crystal, space group, case, functional, remark, result
a-InGaZnO (In:Ga:Zn = 2:1:3), -, "H atom (neighbours Zn at 1.59 Å (which has 3 O), Zn at 1.84 Å (4 O); nearest O at 2.75 and 2.89 Å) at an O vacancy holding one H (charge +1; as H on metal; the missing O was bonded to 1 In and 2 Zn; nearest metals Zn at 2.0 Å, Zn at 2.2 Å, In at 2.5 Å, Zn at 3.0 Å and In at 3.1 Å)", HSE06 on r2SCAN geometries, "such values missed their lab check, which had only other elements; a learned potential made the glass", ²H QCC (C_Q) 0.061 MHz; asymmetry η_Q of the quadrupole coupling tensor 0.42
low-density amorphous InGaZnO₄ (5.24 g/cm³), -, "In atom (with a share of the trapped electrons; neighbours O at 2.03, 2.19 and 2.20 Å; nearest metal In at 2.77 Å; 1.98 Å from the defect) at an O vacancy (charge 0; the missing O was bonded to 3 In and 1 Zn; nearest metals In at 1.5 Å, In at 2.0 Å, Zn at 2.8 Å, In at 2.8 Å and In at 3.3 Å)", HSE06 ΔSCF on r2SCAN geometries, not checked against measurements; a learned potential made the glass, In 3d core-level binding energy shift relative to the In average in the defect-free film -0.28 eV
single adatom of Ru on Cu(100) with one quarter of its top-layer sites taken by Pd, -, -, r2SCAN+rVV10, this method missed its lab check on metal adatoms; the added element's arrangement is assumed, adatom binding energy relative to the free atom (negative = bound) -3.790 eV
CoSi₂, #225, "cubic fluorite, shear plane (001), shear direction [100], all other σ_ij = 0", r2SCAN, past the first instability in r2SCAN, deformation energy (10.5% strain in shear) 37.4 meV per atom; deformation energy (14% strain in shear) 61.0 meV per atom; deformation energy (15.8% strain in shear) 73.8 meV per atom; deformation energy (17.5% strain in shear) 87.0 meV per atom; deformation energy (21% strain in shear) 115.8 meV per atom; deformation energy (24.5% strain in shear) 148.9 meV per atom